{"formula": "ZrTiS2Se2", "case": "free-standing 2D crystal", "xc": "GFN1-xTB (tight binding)", "remark": "doubtful: the cell and its end members may not have kept one structure", "ΔE_mix vs. isostructural 2D TiSSe and 2D ZrSSe [meV/atom]": -39.26}